First-principles data

Formula  Space group  Method  Result
rhombohedral Co₂Dy₅B₆  #166  r²SCAN  avg. Bader vol. (Dy) 21.1 Å3; avg. Bader vol. (Co) 16.3 Å3; avg. Bader vol. (B) 8.4 Å3
tetragonal Bi₃Pd₄Sr₂Sb  #115  r2SCAN+rVV10  σ_abs/V for a small spherical nanoparticle in water at λ = 400–700 nm 27 μm²/μm³; σ_abs/V for a small spherical nanoparticle in water at λ = 700–1350 nm 6.1 μm²/μm³
hexagonal In₂CoHf₆  #189  r²SCAN  N(EF) with SOC 0.98 per eV per atom
cubic AlRhCoZr  #216  r²SCAN  Im ε_inter at ħω = 3 eV 15; Im ε_inter at ħω = 5 eV 12
monoclinic HfCoCl₆  #15  HSE  size of the largest magnetic moment inside any cobalt atomic sphere 2.68 Bohr magnetons
rhombohedral MnCoRb₂Cl₆  #166  r2SCAN+U shifted to the HSE06 gap  direct-transition absorption onset at α = 10 × 10⁴ cm⁻¹ 4.70 eV; linear absorption coefficient (direct transitions, 589 nm) 0.00 per μm; ideal solar cell efficiency for a 0.5 μm thick absorber with direct absorption only 0.0 %
La3Pd2Ga9  Immm  r²SCAN  L* 83; CIELAB a* -2; color parameter b* 5; colour coordinate C* (CIELAB) 6
monoclinic BaYP₂O₈  #12  r²SCAN  electron effective mass for density of states calculations 2.3 m_e; NC (300 K) 8.8e+19 cm⁻³; E_CBM(opposite spin) − E_CBM 4.80 eV; hole effective mass 2.5 m_e; valence band DOS mass 3.0 m_e; valence-band effective DOS at 300 K 1.3e+20 cm⁻³
tetragonal Sn₃Pt₄NiCa₂  #115  r²SCAN  width of the hyperbolic region 0.00 eV; average interband contribution to Im(ε) in the 800–2500 nm range 38
tetragonal AlVIr₂  #123  r²SCAN  shear modulus μ 145 GPa; Young's modulus E 368 GPa; Poisson's ratio ν 0.27; crystal density 14.1 g/cm³; bulk modulus under hydrostatic loading 261 GPa; universal elastic anisotropy index 0.40
La3Pd2Zn2Si4  Immm  r²SCAN  Im ε_inter at ħω = 3 eV 14; Im ε_inter at ħω = 5 eV 8.0
orthorhombic AgSr₂Ge₂Si  #69  r²SCAN  calculated energy band gap 0.00 eV